Simulation summary

At the r²SCAN+rVV10 level, one HCl molecule on free-standing monolayer h-BN with a four-atom hole (one N and its three neighbours) whose 6 rim atoms are replaced by O shows a zero-point correction to the energy relative to the free gas (at the transition state for passing through) of 0.074 eV.